4H-SiC (space group P63mc), Pd on Si's site, 4H polytype, charge 0, spin 1, on the hexagonal site of Si, about Cs symmetry, nucleus: C with 3 Si at 1.84 to 1.85 Å and 1 Pd at 2.10 Å, 2.1 Å from the atom with the most spin
functional: HSE
remark: the ground state is unsure
¹³C hyperfine A-tensor eigenvalue closest to zero: 14.5 MHz
intermediate-magnitude principal value of the ¹³C hyperfine tensor: 17.3 MHz
¹³C hyperfine tensor eigenvalue with the largest absolute value: 58.5 MHz
core spin-polarisation contribution to the ¹³C Fermi contact term: -17.1 MHz